## NiIrTe4 (P2/m)
r2SCAN+rVV10 results
states at Fermi level with spin-orbit coupling: 0.32 per eV per atom

## Ru2FeTa3 (Cmmm)
DFT (r2SCAN) results
electrons per atom (filled shells, Ta 5d): 3.9
band centre from the Fermi level (filled shells, Ta 5d): -3.26 eV
electrons per atom (filled shells, Fe 3d): 6.8
band centre from the Fermi level (filled shells, Fe 3d): -2.41 eV
electrons per atom (filled shells, Ru 4d): 7.3
band centre from the Fermi level (filled shells, Ru 4d): -3.63 eV